Calculated properties

| Compound | Space group | Case | Method | Remark | net magnetic moment of the simulation cell (spin only) [μ_B] | Largest single-site spin moment (m_max) [μ_B] |
|---|---|---|---|---|---|---|
| orthorhombic Al1 Ga1 O4 Zn1 | Imma | gold replacing zinc (Au_Zn), 1 of 4 replaced | LDA | doubtful: the moment doesn't fit the electron count, so bands are partly filled on this k-mesh | 0.695 | 0.323 |